{"formula": "FeRhIrAl", "sg": "F-43m", "case": "193Ir Mössbauer spectrum", "xc": "r2SCAN meta-GGA", "isomer shift at Ir nuclei with respect to a metallic Ir absorber [mm/s]": -0.07, "electric quadrupole splitting at the iridium nucleus [mm/s]": 0.00}
{"formula": "ZrIrPt2", "sg": "P4/mmm, #123", "case": "193Ir Mössbauer spectrum", "xc": "r2SCAN meta-GGA", "isomer shift at Ir nuclei with respect to a metallic Ir absorber [mm/s]": 0.00}
{"formula": "BaNiIrGa", "sg": "R3m, #160", "case": "193Ir Mössbauer spectrum", "xc": "r2SCAN meta-GGA", "isomer shift at Ir nuclei with respect to a metallic Ir absorber [mm/s]": 0.79}
{"formula": "YIrGaAl4", "sg": "P4/mmm, #123", "case": "193Ir Mössbauer spectrum", "xc": "r2SCAN meta-GGA", "isomer shift at Ir nuclei with respect to a metallic Ir absorber [mm/s]": 0.72}
{"formula": "HfIrPdGa", "sg": "F-43m, #216", "case": "193Ir Mössbauer spectrum", "xc": "r2SCAN meta-GGA", "isomer shift at Ir nuclei with respect to a metallic Ir absorber [mm/s]": 0.95, "electric quadrupole splitting at the iridium nucleus [mm/s]": 0.00}
{"formula": "Sr2IrIn8", "sg": "P4/mmm, #123", "case": "193Ir Mössbauer spectrum", "xc": "r2SCAN meta-GGA", "isomer shift at Ir nuclei with respect to a metallic Ir absorber [mm/s]": -0.67}
{"formula": "Mg3IrAl3Si2", "sg": "P-62m, #189", "case": "193Ir Mössbauer spectrum", "xc": "r2SCAN meta-GGA", "isomer shift at Ir nuclei with respect to a metallic Ir absorber [mm/s]": 1.02}
{"formula": "La4IrAsTe2", "sg": "P2/m, #10", "case": "193Ir Mössbauer spectrum", "xc": "r2SCAN+rVV10", "isomer shift at Ir nuclei with respect to a metallic Ir absorber [mm/s]": 3.54}